First-principles data

In interstitial near the amorphous HfO₂/amorphous InGaZn₄O₇ interface, 2.7 Å into the amorphous HfO2 from interface 1, bonded to 5 O at charge +3, bonded to 2 Hf + 3 O at charge +1 by TASK (remark: one site in one model; a metastable level in HSE06; not converged with the cell's size; the same calculation in HSE06 missed its lab check) → transition level above valence band of amorphous InGaZn4O7 (+2/+1) 1.98 eV
O vacancy with added N near the amorphous Al₂O₃/amorphous InGaZn₄O₇ interface, 6.4 Å into the a-InGaZn₄O₇ from interface 1 by HISS (remark: one site in one model; a metastable level in HSE06; the passivant doesn't stay bonded at the defect; a nearby site is lower; a lower state of another sort isn't counted; includes a wider rearrangement of the stack; the same calculation in HSE06 missed its lab check) → transition level above valence band of amorphous InGaZn4O7 (+5/+4) 1.97 eV